Within transition-state theory on rev-vdW-DF2//r2SCAN+rVV10, the reaction O-Sc(C5H5)2* + O3 → O-Sc(C5H5)(C5H5O3)* (oxidant's insertion; following O-H* + ScCp3 → O-Sc(C5H5)2* + CpH; the grafted Sc is bonded to one O and one OH of the surface) on hydroxylated α-cristobalite SiO$_{2}$(101) with 4.9 single silanols per nm² (surface supercell of 1.63 nm²) (remark: not checked against measurements; one determinant describes ozone poorly) is found to have a log10 of the rate constant of crossing the barrier in s⁻¹ (from the adsorbed state, 400 °C) of 10.2.